Within r2SCAN, Sn3Mg5 (P4/mmm, No. 123) (at the lattice parameters of Cd5Sn3) is found to have a mean NN distance of 3.220 Å and a mean bond length between the Mg site and its 12 nearest neighbours of 3.247 Å. TlYSe2 (R-3m, No. 166) was studied in PET-OMat-S (machine-learned potential), where its G_VRH equals 23.07 GPa, its Young's modulus (Voigt–Reuss–Hill average) equals 57.94 GPa, its C11 equals 71.24 GPa, its C12 equals 20.67 GPa, its C13 equals 25.59 GPa and its C33 equals 70.18 GPa. Within r2SCAN+rVV10, NiAl3Zr2 (R-3m, No. 166) (at the lattice parameters of Zr2Fe3Ni) is found to have a density of electronic states g(E) within roughly 0.2 eV on either side of the Fermi level of 0.808 states/eV per atom. CaIn2SiO6 (Cc) (at 2 GPa) was studied in r2SCAN, where its average volume per atom equals 13 Å³ per atom. Within r2SCAN, In8Al2P8BiSb (Pm, No. 6) ((010)-plane biaxial strain: -1%) is found to have a theoretical direct gap E_g,dir of 0.277 eV. Within LDA, PdHf2Si2 (C2/m, No. 12) (remark: doubtful: it includes the strain energy of another functional's geometry) is found to have a ΔH_f of -0.9 eV/atom. In2PtGeO6 (R3, No. 146) (uniaxially strained by +1.2% along [0001]) was studied in HSE06, where its E_strained − E_unstrained equals 0.634 meV per atom and its uniaxial stress (tension positive) equals 1.613 GPa. Within PBEsol, Zn3MgSTe3 (R3m, No. 160) is found to have a theoretical direct gap E_g,dir of 0.569 eV. ZrKTe2 (R3m, No. 160) was studied in TM, where its density of electronic states g(E) within roughly 0.2 eV on either side of the Fermi level equals 0.520 states/eV per atom and its average Fermi velocity equals 4.256 10⁵ m/s. TlMgBiI6 (P312) was studied in PBEsol, where its average volume per atom equals 42 Å³ per atom. TaCs3SeTe3 (R3m, No. 160) was studied in r2SCAN, where its hole effective mass m_h* harmonically averaged over directions equals 1.192 m_e, its C11 equals 14.42 GPa, its C12 equals 8.53 GPa, its C13 equals 8.16 GPa and its C33 equals 21.11 GPa. Within MACE-MPA-0 (machine-learned potential), Ni3Pt2Ge4 (P3m1, No. 156) is found to have a bulk modulus B of 141 GPa.